Calculated properties

* non-crystalline (La0.73Y0.18Al0.09)2O3: r²SCAN+rVV10 (remark: a learned potential made the glass) volumetric mass density 5.876 g cm⁻³, elastic modulus (E) 82.1 GPa, mean cation coordination number 6.18, bond length averaged over all bonds 2.390 Å, per-atom formation energy -3.64 eV atom⁻¹
* non-crystalline Zr20Hf15.7O49.4N14.8: r²SCAN with HSE06's shift (remark: a learned potential made the glass) theoretical optical gap E_opt from Tauc extrapolation 3.75 eV, n at 633 nm 2.315
* amorphous Ge12S59Se29: r²SCAN+rVV10 (remark: a learned potential made the glass) volumetric mass density 2.903 g cm⁻³, elastic modulus (E) 10.5 GPa, mean coordination number 2.24, bond length averaged over all bonds 2.215 Å, per-atom formation energy -0.0311 eV atom⁻¹
* non-crystalline germanium-arsenic-selenium (40 at.% Ge, 17 at.% As and 43 at.% Se): r²SCAN with HSE06's shift (remark: a learned potential made the glass; this method failed a lab check: Tauc gap, between like materials) theoretical optical gap E_opt from Tauc extrapolation 0.977 eV
* amorphous Hf43Al38Sc19 oxide: DFT (r2SCAN) (remark: a learned potential made the glass) static relative permittivity εr 16.2
* non-crystalline La15.9Si13Ta4.7Al2.5O60.7N3.2: hybrid DFT (HSE06) (remark: a learned potential made the glass) theoretical energy gap including band tails 4.89 eV
* non-crystalline germanium-arsenic-tellurium-selenium (21 at.% Ge, 28 at.% As, 29 at.% Te and 22 at.% Se): DFT (r2SCAN) (remark: a learned potential made the glass) static relative permittivity εr 15.9
* non-crystalline Hf-Si-Zr-Al-O (cation ratio Hf:Si:Zr:Al = 42:24:23:11): r²SCAN with HSE06's shift (remark: a learned potential made the glass) theoretical optical gap E_opt from Tauc extrapolation 5.60 eV, n at 633 nm 1.911
* non-crystalline Zr-La-Ti-O (cation ratio Zr:La:Ti = 54:27:19): r²SCAN+rVV10 (remark: a learned potential made the glass) volumetric mass density 5.417 g cm⁻³, elastic modulus (E) 110 GPa, mean cation coordination number 6.46, bond length averaged over all bonds 2.221 Å, per-atom formation energy -3.65 eV atom⁻¹
* amorphous iron-boron-phosphorus (63 at.% Fe, 21 at.% B and 16 at.% P): DFT (r2SCAN) (remark: a learned potential made the glass) volumetric mass density 6.728 g cm⁻³, mean coordination number 11.4, bond length averaged over all bonds 2.425 Å, per-atom formation energy -0.0867 eV atom⁻¹
* non-crystalline germanium-silicon-selenium-sulfur (12 at.% Ge, 6 at.% Si, 61 at.% Se and 21 at.% S): DFT (r2SCAN) (remark: a learned potential made the glass) static relative permittivity εr 6.59
* amorphous La60Ta21Ti19 oxide: r²SCAN+rVV10 (remark: a learned potential made the glass) volumetric mass density 6.460 g cm⁻³, elastic modulus (E) 92.3 GPa, mean cation coordination number 6.62, bond length averaged over all bonds 2.326 Å, per-atom formation energy -3.58 eV atom⁻¹
* non-crystalline Ta-Mg-O (cation ratio Ta:Mg = 64:36): r²SCAN with HSE06's shift (remark: a learned potential made the glass) theoretical optical gap E_opt from Tauc extrapolation 4.84 eV, n at 633 nm 1.985
* non-crystalline Si14.5Al11.2Hf10.5O57.4N6.4: r²SCAN+rVV10 (remark: a learned potential made the glass) volumetric mass density 4.770 g cm⁻³, elastic modulus (E) 114 GPa, mean cation coordination number 4.67, bond length averaged over all bonds 1.861 Å, per-atom formation energy -3.02 eV atom⁻¹
* amorphous Ta74Si14Ge12 oxide: r²SCAN with HSE06's shift (remark: a learned potential made the glass) theoretical optical gap E_opt from Tauc extrapolation 4.88 eV, n at 633 nm 1.966
* non-crystalline SiN1.083 (mass density 2.686 g cm⁻³): r²SCAN with HSE06's shift (remark: a learned potential made the glass; this method failed a lab check: refractive index) n at 633 nm 2.200
* non-crystalline germanium-tellurium-selenium (9 at.% Ge, 77 at.% Te and 14 at.% Se): r²SCAN+rVV10 (remark: a learned potential made the glass) volumetric mass density 5.432 g cm⁻³, elastic modulus (E) 18.9 GPa, mean coordination number 2.34, bond length averaged over all bonds 2.711 Å, per-atom formation energy 0.0651 eV atom⁻¹
* non-crystalline Ga-In-Ge-O (cation ratio Ga:In:Ge = 55:40:5): r²SCAN with HSE06's shift (remark: a learned potential made the glass) n at 633 nm 1.989
* non-crystalline IGZO (In:Zn:Ga = 38:34:28): r²SCAN with HSE06's shift (remark: a learned potential made the glass) n at 633 nm 2.059
* amorphous Hf35Zr29Al20Si16 oxynitride with 30% N: DFT (r2SCAN) (remark: a learned potential made the glass) static relative permittivity εr 17.2
* non-crystalline IZO (In:Zn = 83:17): DFT (r2SCAN) (remark: a learned potential made the glass) static relative permittivity εr 15.2
* non-crystalline germanium-tellurium (44 at.% Ge and 56 at.% Te): r²SCAN with HSE06's shift (remark: a learned potential made the glass; this method failed a lab check: Tauc gap, between like materials) theoretical optical gap E_opt from Tauc extrapolation 0.423 eV
* amorphous Si69Y12Ca10Na9 oxide: DFT (r2SCAN) (remark: a learned potential made the glass) static relative permittivity εr 6.45
* non-crystalline germanium-silicon-tellurium-selenium (22 at.% Ge, 6 at.% Si, 43.9 at.% Te and 28.1 at.% Se): a learned potential volumetric mass density 4.689 g cm⁻³, atom density 29.45 atoms/nm³, mean coordination number 2.613
* non-crystalline Si35.1Ca8.2O13N43.6: DFT (r2SCAN) (remark: a learned potential made the glass) static relative permittivity εr 9.67
* non-crystalline Si37.8Y4.7O7.5N50.1: r²SCAN+rVV10 (remark: a learned potential made the glass) volumetric mass density 3.249 g cm⁻³, elastic modulus (E) 206 GPa, mean cation coordination number 4.22, bond length averaged over all bonds 1.832 Å, per-atom formation energy -1.40 eV atom⁻¹
* amorphous Ti60Al40 oxide: DFT (r2SCAN) (remark: a learned potential made the glass) static relative permittivity εr 17.6
* non-crystalline gallium-germanium-tellurium-selenium (23 at.% Ga, 28 at.% Ge, 14 at.% Te and 35 at.% Se): DFT (r2SCAN) (remark: a learned potential made the glass) static relative permittivity εr 17.5
* non-crystalline germanium-arsenic-selenium-sulfur (32 at.% Ge, 13 at.% As, 45 at.% Se and 10 at.% S): r²SCAN with HSE06's shift (remark: a learned potential made the glass) n at 1550 nm 2.791
* amorphous cobalt-iron-boron (57 at.% Co, 12 at.% Fe and 31 at.% B): DFT (r2SCAN) (remark: a learned potential made the glass) volumetric mass density 7.884 g cm⁻³, mean coordination number 11.9, bond length averaged over all bonds 2.354 Å, per-atom formation energy -0.0362 eV atom⁻¹
* non-crystalline Si-La-O (cation ratio Si:La = 60:40): r²SCAN with HSE06's shift (remark: a learned potential made the glass) n at 633 nm 1.758
* non-crystalline Sn-Zr-In-Zn-O (cation ratio Sn:Zr:In:Zn = 75:11:9:5): r²SCAN with HSE06's shift (remark: a learned potential made the glass) theoretical optical gap E_opt from Tauc extrapolation 2.65 eV, n at 633 nm 2.067